hydroxylated w-ZnO(0001) with a bridging OH coverage of 5.6 nm⁻², surface Zn atom (bonded to 4 O; 1.3 Å below the adsorbate-free surface's top heavy atom; one of 3 alike) beside reacted AlMe3 (split into C2H6Al (on O) and CH3 (on Zn)), 0.92 nm⁻² coverage by r2SCAN+rVV10 (remark: the slab has an unscreened polarization field; other products may be lower) => minimum bond distance r_min(Zn–O) 1.97 Å, Zn-O bond length (max) 1.99 Å